PET-OMat-S (machine-learned potential) gives a neutral vacant selenium site (4-fold site) in monoclinic NaAlSe₂ (C2/m, No. 12) (relative to the pure elements, supercell of 32 atoms) a ΔE_f of 3.01 eV.
r²SCAN+D3(BJ)-ATM predicts that a neutral vacant aluminum site (site 1 of 2) in orthorhombic Al₄ZrTiO₁₀ (Amm2, No. 38) (relative to the pure elements, supercell of 48 atoms) has a ΔE_f of 12.92 eV.
DFT (r2SCAN) predicts that neutral hydrogen at an interstitial site in monoclinic PdAu (C2/m, No. 12) (Au-rich limit, 36-atom supercell) has a ΔE_f of -0.10 eV.
DFT (PBEsol) predicts that a neutral native fluorine interstitial in tetragonal Rb₂PdF₅ (P4/mmm, No. 123) (relative to the pure elements, supercell of 32 atoms) has a ΔE_f of -1.14 eV.
DFT (PBEsol) predicts that a neutral vacant niobium site (next to 5 Nb and 3 Rh) in rhombohedral Nb₄Rh (R-3m, No. 166) (Nb-rich limit, 35-atom supercell) has a ΔE_f of 2.53 eV.
DFT (r2SCAN) gives a neutral Y-on-Ga antisite in Y4Ga2O (I4/mmm) (35-atom cell, from the pure elements) a ΔE_f of 3.80 eV.
PET-MAD-S 1.6 (machine-learned potential) gives neutral antisite scandium on the hafnium sublattice in tetragonal Sc₂HfRu₃ (P4/mmm, No. 123) (relative to the pure elements, supercell of 24 atoms) a ΔE_f of 0.84 eV.
r²SCAN+SOC predicts that a neutral vacant palladium site (site 4 of 5) in tetragonal Mg₃Pd₁₂Al (P4/mmm, No. 123) (relative to the pure elements, supercell of 32 atoms) (remark: doubtful: it includes the strain energy of another functional's geometry) has a ΔE_f of 1.22 eV.
DFT (r2SCAN) gives a neutral vacant molybdenum site in cubic Mo₃Cr (Pm-3n, No. 223) (Mo-rich limit, 32-atom supercell) a ΔE_f of 3.56 eV.
r²SCAN+rVV10 predicts that neutral antisite platinum on the manganese sublattice in trigonal BaMnPtO₆ (P312, No. 149) (relative to the pure elements, supercell of 54 atoms) has a ΔE_f of 4.37 eV.
rVV10 gives a neutral vacant strontium site in tetragonal Sr₂Pd₄Ga₃Al (P-4m2, No. 115) (relative to the pure elements, supercell of 40 atoms) (remark: doubtful: it includes the strain energy of another functional's geometry) a ΔE_f of 2.71 eV.
rVV10 predicts that neutral antisite molybdenum on the sulfur sublattice (site 2 of 3) in hexagonal Mo₃VS₆Se₂ (P-6m2, No. 187) (relative to the pure elements, supercell of 36 atoms) has a ΔE_f of 4.97 eV.
r²SCAN+rVV10 gives a neutral native chlorine interstitial in ilmenite-type NaMnCl₃ (relative to the pure elements, supercell of 30 atoms) a ΔE_f of 0.68 eV.
rMS-RPBEl predicts that neutral antisite silver on the scandium sublattice in tetragonal ScHfAg₄ (P4/mmm, No. 123) (relative to the pure elements, supercell of 24 atoms) has a ΔE_f of 1.79 eV.
r²SCAN+SOC gives neutral boron at an interstitial site in orthorhombic SrCu (Pnma, No. 62) (Cu-rich limit, 32-atom supercell) (remark: doubtful: it includes the strain energy of another functional's geometry) a ΔE_f of 1.18 eV.
DFT (PBEsol) predicts that neutral antisite iron on the cobalt sublattice in tetragonal Fe₃RhCo₂ (P4/mmm, No. 123) (relative to the pure elements, supercell of 24 atoms) has a ΔE_f of -0.05 eV.